orthorhombic CoTaTi (Fddd) / DFT (r2SCAN) / net magnetization 0.077 T / electron spin polarisation at εF 3 %
monoclinic Ag3GeCl2F6 (C2/m) / DFT (r2SCAN) / net magnetization 0.056 T / electron spin polarisation at εF -60 %
orthorhombic Pt2CoFe (Pmm2) / DFT (r2SCAN) / net magnetization 1.29 T / electron spin polarisation at εF -43 %
hexagonal InZn2Sr3Ba3 (P-62m) / DFT (r2SCAN) / net magnetization 0.023 T / electron spin polarisation at εF -25 %
monoclinic Ni3Ag3TeO8 (C2/m) / r2SCAN+U / net magnetization 0.079 T / electron spin polarisation at εF 37 %
tetragonal Nb2Cs3OCl10 (I4/mmm) / r2SCAN+rVV10 / net magnetization 0.024 T
La4Co3O10 (Fmm2) / r2SCAN+U / net magnetization 0.28 T / electron spin polarisation at εF 100 %
cubic Sn4Ir4La3 (I-43m) / DFT (r2SCAN) / net magnetization 0.044 T / electron spin polarisation at εF 78 %
monoclinic PuRhSr2O6 (P2_1/c) / DFT (r2SCAN) / net magnetization 0.26 T
rhombohedral Ga4Ni2CoSc (R-3m) / DFT (r2SCAN) / net magnetization 0.14 T / electron spin polarisation at εF 24 %
Sr3Co2TiO9 (C2) / r2SCAN+U / net magnetization 0.41 T / electron spin polarisation at εF -19 %
rhombohedral Pu7O12 (R-3) / r2SCAN+U / net magnetization 1.29 T / electron spin polarisation at εF 100 %
tetragonal Pd12MnV3 (P4/mmm) / DFT (r2SCAN) / net magnetization 0.068 T / electron spin polarisation at εF 15 %
cubic MoTaTi2 (F-43m) / DFT (r2SCAN) / net magnetization 0.38 T / electron spin polarisation at εF 30 %
triclinic Li2MgCr3S6O24 (P1) / r2SCAN+U / net magnetization 0.26 T
tetragonal VFr2Cl6 (I4/mmm) / r2SCAN+U+rVV10 / net magnetization 0.043 T